Calculated properties

a-InGaZnO (In:Ga:Zn = 1:3:2), Ga atom (bonded to 4 O; 3.83 Å from the defect) at an O vacancy (charge 0; the missing O was bonded to 1 In and 2 Zn; nearest metals Zn at 1.8 Å, In at 1.8 Å, Zn at 1.8 Å, In at 3.4 Å and In at 3.4 Å) by HSE06 on r2SCAN geometries (remark: such values missed their lab check; a learned potential made the glass) → nuclear quadrupole coupling constant C_Q of ⁷¹Ga 10.3 MHz